First-principles data

According to SCAN, Mo₂W in No. 164 (-1% biaxial strain in the (0001) plane) has a density of states within about 0.2 eV of the Fermi energy of 0.492 states/eV per atom, an avg. Fermi velocity v_F of 8.287 10⁵ m/s and an average in-plane stress (σ_xx + σ_yy)/2 (tensile > 0) of -4.892 GPa. According to DFT (PBE), MoN₂V in No. 194 (-1.6% biaxial strain in the (0001) plane) has a density of states within about 0.2 eV of the Fermi energy of 0.286 states/eV per atom, an elastic strain energy of 11.33 meV per atom and an average in-plane stress (σ_xx + σ_yy)/2 (tensile > 0) of -12.43 GPa.